DFT results

compound  space group  case  theory  DOS near E_F (about ±0.2 eV) [states/eV per atom]
LaNi2Ga  P63/mmc  (10-10) surface, 14.4 Å film  DFT-r2SCAN  0.678